Simulation summary

## TiN(111), with a full layer of O in the places of the next N, and H on one O in three, Cl atom (bonded to Mo, and to Ti of the surface; Cl-Mo 2.37 Å, Cl-surface Ti 2.55 Å) of intact adsorbed MoOCl4, coverage 1.08 per nm²
r2SCAN on r2SCAN+rVV10 geometries results
remark: an idealized termination; a bond of the surface opens
ground-state Bader charge of Cl: -0.56 e
final-state Bader charge of Cl, including the core-hole charge: 0.00 e
number of electrons gained by the adsorbate on core-hole formation from Bader analysis, which overestimates the charge transfer: 0.68

## splitting of SiH3OC(CH3)(CHC(CH3)(O))* on Ru(0001) into co-product adsorbates acetylacetonate (acac*) and SiH3*, acac: acetylacetonate
RPBE//rev-vdW-DF2 results
remark: it probably has a faster way to split; only an estimate, as no saddle converged; a reactant or product has no intact minimum
energy of the activated complex relative to the reactant in the gas phase: -0.91 eV